- (2×2)-O_fcc/Ir(111) at θ_O = 0.25, surface Ir atom (bonded to 9 Ir, and to O of the adsorbate; 1.2 Å below the adsorbate-free surface's top heavy atom; one of 3 alike) beside intact adsorbed Ti(OMe)4, adsorption density 0.98 nm⁻²: r²SCAN on r²SCAN+rVV10 geometries (remark: a bond of the surface opens) ground-state q_Bader(Ir) 0.20 e, Bader charge of Ir with the core hole (hole charge included) 0.03 e, CLS_max − CLS_min for Ir 4f7/2 over like atoms (initial state) 0.25 eV
- interstitial Ir in amorphous La₂Si₂O₇, q = 0 e, averaged over the simulation cells: DFT (r2SCAN) (remark: a learned potential made the glass) Bader charge of Ir at the transition state of migration 0.01 e, M_tot at the migration TS 1 μ_B, nearest-neighbor distance of Ir at the transition state of migration 1.92 Å, E_strain of the glass (transition state of migration) 2.45 eV
- interstitial Ir in amorphous La₂Hf₂O₇, charge state -1, averaged over the lowest-energy site in each cell: DFT (r2SCAN) (remark: a learned potential made the glass) Bader charge on the Ir atom -0.54 e, total spin magnetic moment 0.0 μ_B
- TiC in Fm-3m, interstitial Ir (Irᵢ) diffusion: DFT (r2SCAN) Bader atomic charge of iridium in the transition-state configuration -0.19 e, magnetic moment of Ir at the transition state 0 μ_B, defect relaxation volume in the saddle-point configuration 24.3 Å^3, shortest Ir–C separation in the transition-state geometry 1.85 Å, shortest Ir–Ti separation in the transition-state geometry 2.27 Å
- ZrSi₂ in Cmcm, vacancy-mediated Ir diffusion, replacing Si, paired with a vacancy on the Si sublattice, axis lengths c < a < b: DFT (r2SCAN) Bader atomic charge of iridium in the transition-state configuration -1.88 e, magnetic moment of Ir at the transition state 0 μ_B, defect relaxation volume in the saddle-point configuration 0.3 Å^3, shortest Ir–Si separation in the transition-state geometry 2.31 Å, shortest Ir–Zr separation in the transition-state geometry 2.78 Å
- TaC in Fm-3m, Ir migration by the vacancy mechanism, on C's site, paired with a vacancy of C: DFT (r2SCAN) Bader charge on Ir in the most stable configuration -1.55 e, magnetic moment of Ir in the lowest-energy state 0 μ_B, ground-state relaxation volume 13.7 Å^3, nearest iridium-tantalum separation in the lowest-energy state 2.44 Å, nearest iridium-carbon separation in the lowest-energy state 3.17 Å